Simulation summary

At the optB88-vdW//rev-vdW-DF2 level, Ru(cymene)(chd)(a) → Ru(cyclo[C(CH(CH2)(CH3))CHCHC(CH3)CHCH])(chd)(a) + H(a) on the Ru(10-15) facet precovered by NH at 5.9 per nm² (1.69 nm² cell, chd: 1,3-cyclohexadiene, cymene: p-cymene) (remark: the same calculation in rev-vdW-DF2 missed its lab check on clean surfaces' barriers; the layer rearranges into a higher form than its reference, and a lower one may exist; the search may have missed a lower arrangement of the layer; a lower path, on which other bonds change too, may exist) shows an apparent activation barrier, referenced to the gas-phase reactant of -1.23 eV and a ΔETS relative to the clean surface (gas-phase reference for both) of 3.48 eV.

According to rev-vdW-DF2, the dissociation of adsorbed HCOOH into adsorbed COOH and H on C6H6-precovered Mo(321) (1.2 C6H6 per nm²) (surface cell area 1.67 nm²) (remark: this method missed its lab check on clean surfaces' barriers; any barrier to entering the layer is left out) has an apparent activation barrier, referenced to the gas-phase reactant of -1.52 eV.

At the RPBE//rev-vdW-DF2 level, RhCl(PF3)2(ads) → RhCl(PF3)(ads) + PF3(ads) on H-covered Rh(211), initial H coverage 11.2 atoms nm⁻² (1.78 nm² of surface per periodic cell) (remark: an earlier saddle may be higher; a reactant or product has no intact minimum) shows an apparent activation barrier, referenced to the gas-phase reactant of -1.18 eV.